EuCuBi (P63/mmc) by r2SCAN → mean atomic volume 26 Å^3/atom